{"formula": "clean monoclinic HfO2(-111) slab", "case": "surface Hf atom (bonded to 6 O, and to Cl of the adsorbate; 1.4 Å below the adsorbate-free surface's top heavy atom; one of 4 alike) beside intact adsorbed ZrCl4, at a coverage of 0.76/nm²", "xc": "r²SCAN ΔSCF on r²SCAN+rVV10 geometries", "remark": "its lab check passed, but had no case like this; partly dissociated, with a bond stretched by over 18%; less sure for a transition metal in a compound", "Hf 4f7/2 relative binding energy (substrate line set to zero) [eV]": 0.04, "Hf 4f7/2 XPS shift due to initial-state effects, measured from the substrate's own peak [eV]": 0.01, "final-state relaxation term in BE(Hf 4f7/2) − BE(substrate Hf 4f7/2) [eV]": 0.03}
{"formula": "α-cristobalite SiO2(101) with 4.9 single silanols per nm²", "case": "Hf atom (in C11H13Hf; bonded to 11 C, and to O of the surface) of the adsorbed product of the step O-H* + HfCp2Me2 → O-Hf(C5H5)2Me* + CH4, coverage 0.61 per nm²", "xc": "r²SCAN ΔSCF on r²SCAN+rVV10 geometries", "remark": "not checked against measurements; the product may have lower forms; less sure for a transition metal in a compound", "core-level Hf 4f7/2 binding-energy shift (relative to Hf bonded to 12 C in gaseous HfCp2Me2) [eV]": 0.54, "initial-state part of the Hf 4f7/2 shift (relative to Hf bonded to 12 C in gaseous HfCp2Me2) [eV]": 1.07, "final-state (screening) part of the Hf 4f7/2 shift (relative to Hf bonded to 12 C in gaseous HfCp2Me2) [eV]": -0.53}